optB88-vdW//rev-vdW-DF2 gives the decomposition of surface-bound CH₂CO to surface-bound CHCO and hydrogen adatom on Ru(101̄1) (remark: not checked against measurements) a reaction energy (each species adsorbed separately) of -0.07 eV.